Calculated properties

* WMo4 in I4/m: DFT-LDA lattice parameter a 6.969 angstrom, lattice parameter c 3.112 angstrom, theoretical density 12.47 g/cm3, average nearest-neighbour interatomic distance 2.696 angstrom, shortest interatomic contact 2.695 angstrom
* 2H-WTe2 in P6_3/mmc, No. 194, two-dimensional crystal, 1L: vdW-DF2 m_e* 0.32 m_e
* HfTiO4 in Pmn2_1, No. 31, (100) facet, 7.8 Å thick: GGA-PBE (remark: doubtful: it includes the strain energy of another functional's geometry) surface energy per unit area 0.5 J/m^2
* WAlBi in I4mm, (100) surface, 3.5 Å film: GGA-PBE (remark: doubtful: the cells may differ in a second way, such as a distortion that only some of them made, so their differences needn't come from the stated change) surface energy per unit area 1.3 J/m^2
* Au, (311) film, about 9 Å thick, with Pt for the outermost Au: rev-vdW-DF2 electron work function 5.7 eV
* GeSi2N4 in P2_1/m, No. 11, (010) facet, 7.4 Å thick: PBE0@PBE calculated E_gap 3.0 eV
* YNbO4 in P2/c, No. 13: GGA-PBE hole effective mass m_h* harmonically averaged over directions 1.780 m_e
* BAlN2 in P3m1, No. 156, (11-20) facet, 4.3 Å thick: PBE+D4 EA 3.0 eV
* lonsdaleite-type Sn, (0001) facet, hydrogen-terminated film, 7.7 Å thick: r²SCAN+D3(BJ) E_vac − E_VBM 4.8 eV
* Al6AsP2Sb3 in Cm, No. 8: HSE (remark: doubtful: it includes the strain energy of another functional's geometry) energy of mixing ΔE_mix (reference states: Al2AsSb and Al2PSb, both in space group R3m) -0.501 meV per atom
* AgPTe3 in C2/m, No. 12: PET-OMat-S (machine-learned potential) formation energy per atom 0.1 eV/atom
* TiNbGa2 in Pmmm, No. 47, (110) facet, 9.1 Å thick: rev-vdW-DF2 electron work function 4.9 eV